Calculated properties

At the r2SCAN level, B1 InN shows an In 5s orbital occupancy per atom of 0.7, a barycentre of the filled part of the In 5s band referenced to the valence band edge E_v of -5.88 eV, an In 5p orbital occupancy per atom of 0.9, a barycentre of the filled part of the In 5p band referenced to the valence band edge E_v of -3.42 eV, a N 2p orbital occupancy per atom of 4.2 and a barycentre of the filled part of the N 2p band referenced to the valence band edge E_v of -2.43 eV.
At the r2SCAN level, monoclinic Pt3GeSi2 (P2_1/m, No. 11) shows a mean Pt Bader volume of 19.7 Å^3, a mean Ge Bader volume of 13.7 Å^3 and a mean Si Bader volume of 9.9 Å^3.
At the r2SCAN level, trigonal Ba6PdAu (P-31c, No. 163) shows a nearest-neighbour Ba–Pd distance of 3.19 Å and a nearest-neighbour Ba–Au distance of 3.29 Å.
According to r2SCAN+rVV10, monoclinic Ba3ScBi3 (P2_1/c, No. 14) has an E_above_hull of 0.0 meV per atom, a crystal binding energy relative to isolated atoms of 3.76 eV atom⁻¹, a volumetric mass density of 6.08 g/cc and a formation enthalpy with spin-orbit coupling of -1.095 eV atom⁻¹.
According to r2SCAN, orthorhombic CmNiPb (Pnma, No. 62) has a largest magnetic moment from the spin density integrated over an atomic sphere of 6.85 Bohr magnetons and an energy by which the best altermagnetic configuration is favored over the best non-altermagnetic one of -8.9 meV per magnetic atom.
According to r2SCAN+U, monoclinic LuWO4 (P2/c, No. 13) has a Weiss constant θ of -13 K.
According to HSE06, rhombohedral K2Hf3OF12 (R-3m, No. 166) has a computed minimum direct energy gap of 8.53 eV, a computed band gap in the presence of spin-orbit coupling of 8.49 eV and a computed minimum direct band gap with spin-orbit coupling of 8.49 eV.
According to r2SCAN, monoclinic LaAu11Al (C2/m, No. 12) has a plasma frequency of 4.37 eV, a √⟨v_F²⟩ of 7.05 ×10⁵ m/s, a ρ_0 × λ of 19.1 ×10⁻¹⁶ Ω m², a smallest principal plasma frequency of 3.69 eV, a highest plasma frequency ω_p in any direction of 4.91 eV and a ρ × λ (best axis) of 15.7 ×10⁻¹⁶ Ω m².
According to r2SCAN+rVV10, monoclinic Ba2PaP3 (C2/m, No. 12) has an electron band mass of 0.63 m_e.
According to r2SCAN+rVV10, monoclinic C4H7I2NS2 (Cc, No. 9) has a ΔE_f of -0.10 eV atom⁻¹.
According to r2SCAN, hexagonal Sc2Co3Sn (P6_3/mmc, No. 194) has an interband part of Im ε(ω) at a photon energy of 3 eV of 12 and an interband part of Im ε(ω) at a photon energy of 5 eV of 7.8.
At the r2SCAN level, monoclinic Ca2Cu2Al3 (C2/m, No. 12) shows a worst-axis ρ_0λ of 22.0 ×10⁻¹⁶ Ω m².
At the r2SCAN with spin–orbit coupling level, tetragonal Bi2O2Se (I4/mmm, No. 139) shows a magnitude of the valence-band spin splitting of 0.00 meV, a coefficient α of the SOC-induced valence-band spin splitting of 0.00 eV Å, a spin splitting of the conduction band of 0.00 meV and a spin-splitting coefficient α for conduction electrons of 0.00 eV Å.
According to r2SCAN, trigonal Tl3TbAs2O6 (P-3m1, No. 164) has a ΔE_f of -1.70 eV atom⁻¹.
At the r2SCAN+rVV10 level, recoil-free γ-ray resonance absorption by antimony-121 in triclinic RbSbSe2 (P-1, No. 2) shows a site-averaged isomer shift δ_IS (rel. to InSb) of -3.97 mm/s.
According to r2SCAN+rVV10, monoclinic Ba2Au2Bi3 (C2/m, No. 12) has a worst-axis ρ_0λ of 51.3 ×10⁻¹⁶ Ω m².
According to r2SCAN, RhIr5Al6 (Cmmm) has a mean atomic volume of 13.4 Å³ per atom.
According to r2SCAN+rVV10, triclinic C38H30N2O2 (P-1, No. 2) has a ΔE_f of -0.01 eV atom⁻¹.
According to r2SCAN, orthorhombic RbNbO(SO4)2 (Pnma, No. 62) has a mean Rb Bader volume of 28.2 Å^3, a mean Nb Bader volume of 9.7 Å^3, a mean S Bader volume of 3.5 Å^3 and a mean O Bader volume of 16.6 Å^3.
According to r2SCAN+rVV10, Ac2IrTe (R-3m) has a mean atomic volume of 33.1 Å³ per atom.
According to r2SCAN, monoclinic Ti2Pd5 (C2/c, No. 15) has an unscreened free-electron (Drude) plasma energy of 2.60 eV, a smallest eigenvalue of the unscreened plasma frequency tensor of 2.35 eV, a lowest volume plasmon energy E_p of 9.47 eV, an opaque-surface solar absorptance α_sol of 41 %, a daylight transmittance of a 10 nm film of 18 % and a hyperbolic window width of 0.00 eV.
According to r2SCAN+U, triclinic NaAg2NiCl6 (P1, No. 1) has a ΔE_f of -0.98 eV atom⁻¹.
At the r2SCAN+rVV10 level, C7H4CuNS2 (I-4) shows a nearest-neighbour H–C distance of 1.08 Å, a nearest-neighbour N–C distance of 1.32 Å, a shortest C–C distance of 1.38 Å, a nearest-neighbour C–S distance of 1.74 Å and a nearest-neighbour N–Cu distance of 1.98 Å.
According to r2SCAN shifted to the HSE06 gap, trigonal AgPuF6 (P-31c, No. 163) has a static index of refraction (electronic only) of 1.95, a high-frequency relative permittivity of 3.78, an index of refraction at 589 nm of 2.84, a birefringence in the long-wavelength limit of 0.167, a birefringence at a wavelength of 589 nm of 0.599 and a photon energy hν at the 1 per micron onset of direct absorption of 2.16 eV.